Q: What does PBE+D3 give for Sn₆C₅Ge in #156 (at p = 2 GPa)?
A: The density of states within about 0.4 eV of the Fermi level is 0.164 states/eV per atom.

Task: estimate the DFT (PBE) result for BaSrSnPbO₆ in #25.
Answer: formation energy -1.9 eV/atom

Q: What does PET-OMat-S (machine-learned potential) give for LaCu₃Pt₂ in #191 (+1.6% uniaxial strain parallel to [11̄00])?
A: The energy relative to the unstrained cell is 1.567 meV/atom and the uniaxial stress, positive in tension is 1.784 GPa.

Task: estimate the DFT (PBEsol) result for ScYO₃ in #194.
Answer: mean electron effective mass 0.51 m_e

Task: estimate the r2SCAN meta-GGA result for ScNbO4 in Cmmm (on the lattice of YNbO4).
Answer: hole mass (harmonic mean over directions) 2.417 m_e

Task: estimate the DFT-LDA result for CoAl in #166 (-1% equibiaxial strain in (0001)).
Answer: density of states within about 0.2 eV of the Fermi level 0.917 states/eV per atom, mean Fermi velocity 2.586 10⁵ m/s, spin polarisation near the Fermi level -39.17 % and largest spin moment on one atom 1.240 μB

Q: What does r2SCAN+D3(BJ)-ATM give for K₂S₃ in #36 (-3% equibiaxial strain in (001))?
A: The calculated band gap is 1.6 eV.

Task: estimate the MACE-MPA-0 (machine-learned potential) result for TiSiO₄ in #3 (+3% shear deformation between [100] and [001]).
Answer: energy relative to the unstrained cell 1.152 meV/atom and shear stress 0.766 GPa

Task: estimate the PET-OMat-S (machine-learned potential) result for Au₃Sn₃Si in #8.
Answer: lowest optical phonon at the zone centre (negative if imaginary) 33.08 cm⁻¹

Q: What does SevenNet-l3i5 (machine-learned potential) give for SnSi₅C₆ in #8?
A: The bulk modulus is 200 GPa.

Q: What does r2SCAN meta-GGA give for Sr2HfSnO6 in Fm-3m (at 3 GPa)?
A: The lattice constant a is 8.125 Å, the density is 7.040 g/cm³ and the mean distance from the Sn site to its 6 nearest neighbours is 2.028 Å.

Q: What does r2SCAN+D3(BJ)+SOC give for Ti₂SSe₃ in #156 (remark: doubtful: it includes the strain energy of another functional's geometry)?
A: The formation energy is -1.4 eV/atom.

Q: What does DFT (PBE) give for Ge₂SiC in #25 (+2% uniaxial strain parallel to [010])?
A: The longest distance from Ge to its first shell of neighbours is 2.518 Å and the mean transverse strain is -0.482 %.

Task: estimate the HSEsol result for Ba₂TiSnO₆ in #123 (remark: doubtful: it includes the strain energy of another functional's geometry).
Answer: energy relative to the Pmm2 order 3.145 meV/atom

Task: estimate the DFT (PBE) result for NbFeSi in Pnma.
Answer: net magnetic moment 0.0 μB/atom

Q: What does revTPSS give for HfWCSi in #160?
A: The density of states within about 0.2 eV of the Fermi level is 0.418 states/eV per atom and the mean Fermi velocity is 3.896 10⁵ m/s.

Task: estimate the PET-OMat-S (machine-learned potential) result for Ni4Pd in Immm.
Answer: formation energy 0.0 eV/atom

Task: estimate the r2SCAN meta-GGA result for VWO₅ in #107.
Answer: volume 17 Å³/atom

Q: What does DFT (PBEsol) give for TaNb₇C₈ in #10 (-1% equibiaxial strain in (001))?
A: The lattice constant a is 5.396 Å, the lattice constant b is 3.111 Å, the lattice constant c is 10.50 Å, the density is 8.866 g/cm³, the mean distance to the nearest neighbour is 2.211 Å and the shortest distance from Nb to its first shell of neighbours is 2.212 Å.

Task: estimate the PBEsol+D3(BJ) result for CdPTe₃ in #12 (+2.4% equibiaxial strain in (001)) (remark: doubtful).
Answer: mean electron effective mass 0.33 m_e

Task: estimate the SCAN result for TiWSi₄ in #38.
Answer: formation energy -0.1 eV/atom

Task: estimate the r2SCAN meta-GGA result for HfSn₃O₈ in #65.
Answer: hole mass (harmonic mean over directions) 1.572 m_e

Task: estimate the PET-MAD-S 1.6 (machine-learned potential) result for C11b WSi₂ (-2.4% equibiaxial strain in (001)).
Answer: lowest optical phonon at the zone centre (negative if imaginary) 307.6 cm⁻¹

Q: What does GFN1-xTB (tight binding) give for NbPtS₄ in #10 (remark: doubtful: it relaxed to a cell whose proportions differ from the given one's by over 8%)?
A: The density of states within about 0.2 eV of the Fermi level is 0.898 states/eV per atom.